DFT results

Compound & Space group & Case & Method & Result \\
\hline
C2 Mg1 & P6/mmm, No. 191 & at the lattice parameters of MgB2 & r²SCAN-L & mean density of states in a window of roughly ±0.2 eV centred on EF 0.430 states/eV per atom; mean magnitude of the group velocity on the Fermi surface 7.314 10⁵ m/s \\
C4 Hf1 Ti3 & Cmmm, No. 65 & - & LDA+SOC & mean density of states in a window of roughly ±0.2 eV centred on EF 0.151 states/eV per atom \\